Calculated properties

Compound; Space group; System; Method; Remark; Result
ordered Ga0.5Al0.5Bi; I-42d; gap: HSE06, wavelength: 365, period: 100, width: 30, height: 150; Meep, on r2SCAN; -; "wire-grid polarisation extinction ratio for 365 nm light 59.5 dB; 365 nm transmittance as a wire-grid polarizer 57 %"
Ir3ZnGa4; P-4n2; -; Meep, on r2SCAN; -; "wire-grid polarisation extinction ratio for 365 nm light 36.2 dB; 365 nm transmittance as a wire-grid polarizer 64 %"
W2IrN; P-6m2; -; Meep, on r2SCAN; -; "wire-grid polarisation extinction ratio for 365 nm light 49.2 dB; 365 nm transmittance as a wire-grid polarizer 60 %"
ThNb3O6; P6322; -; Meep, on r2SCAN; -; "wire-grid polarisation extinction ratio for 365 nm light 26.8 dB; 365 nm transmittance as a wire-grid polarizer 66 %"
Sc5Zr4TiCo5Ni5As10; R3m; gap: HSE06, wavelength: 365, period: 100, width: 27, height: 150; Meep, on r2SCAN with the gap of HSE06; -; "wire-grid polarisation extinction ratio for 365 nm light 56.8 dB; 365 nm transmittance as a wire-grid polarizer 65 %"
TmGeO; R-3m; -; Meep, on r2SCAN with the gap of HSE06; -; "wire-grid polarisation extinction ratio for 365 nm light 25.2 dB; 365 nm transmittance as a wire-grid polarizer 65 %"
FeRh15O24; Pc; -; Meep, on r2SCAN+U with the gap of HSE06; -; "wire-grid polarisation extinction ratio for 365 nm light 41.0 dB; 365 nm transmittance as a wire-grid polarizer 58 %"
MoAlGe; P3112; -; Meep, on r2SCAN; -; "wire-grid polarisation extinction ratio for 365 nm light 52.7 dB; 365 nm transmittance as a wire-grid polarizer 59 %"
ZrRuRhGa; F-43m; gap: HSE06, wavelength: 365, period: 100, width: 30, height: 150; Meep, on r2SCAN; -; "wire-grid polarisation extinction ratio for 365 nm light 53.7 dB; 365 nm transmittance as a wire-grid polarizer 57 %"
Ta2WAu3; P4/mmm; -; Meep, on r2SCAN; -; "wire-grid polarisation extinction ratio for 365 nm light 38.0 dB; 365 nm transmittance as a wire-grid polarizer 64 %"
Tc3O8; Cmmm; gap: HSE06, wavelength: 365, period: 100, width: 30, height: 150; Meep, on r2SCAN; -; "wire-grid polarisation extinction ratio for 365 nm light 22.3 dB; 365 nm transmittance as a wire-grid polarizer 66 %"
ScHfRuIr; F-43m; -; Meep, on r2SCAN; -; "wire-grid polarisation extinction ratio for 365 nm light 33.7 dB; 365 nm transmittance as a wire-grid polarizer 64 %"
TaRu3B; Pm-3m; -; Meep, on r2SCAN; -; "wire-grid polarisation extinction ratio for 365 nm light 41.4 dB; 365 nm transmittance as a wire-grid polarizer 66 %"
SrRh2Al4Si2; P4/mmm; -; Meep, on r2SCAN; -; "wire-grid polarisation extinction ratio for 365 nm light 29.0 dB; 365 nm transmittance as a wire-grid polarizer 66 %"
Ru3OsGa4Al4; P4mm; -; Meep, on r2SCAN; a lower bound; wire-grid polarisation extinction ratio for 365 nm light 67.6 dB
SrSbO3; P21/c; -; Meep, on r2SCAN with the gap of HSE06; -; "wire-grid polarisation extinction ratio for 365 nm light 13.9 dB; 365 nm transmittance as a wire-grid polarizer 68 %"